Crystal; Space group; Method; Atomic volume [Å³ per atom]
Li4BaN2; I41/amd; PET-OMAD-S (machine-learned potential); 14.6